Calculated properties

PW6B95-D3(BJ)//ωB97X-D3(BJ) predicts that the abstraction MoO2Br2(g) + H(g) → MoO2Br(g) + HBr(g) (remark: the same calculation in ωB97M-V missed its lab check on transition metals' reaction enthalpies) has a heat of reaction ΔH at 298 K of -13.1 kJ/mol.
PBE0-D3(BJ)/SMD//B3LYP-D4 gives the aqueous cleavage of the Si-O bond of SiH3-OSiH3 (a cluster model of hydrogen silsesquioxane) by acid hydrolysis with H3O⁺ (3 further explicit waters, etchant at 1 mol/L, associative path) (remark: this method missed its lab check; no saddle was found, so a constrained structure stands in for it; in ωB97M-V/SMD it lies below a neighboring minimum, so is no barrier from that side; probably too high, as the hydronium must stay beside the bond) a Gibbs free energy change at 25 °C from the separated reactants to transition state 1 (Si-O bond-forming step) of 70.1 kJ/mol.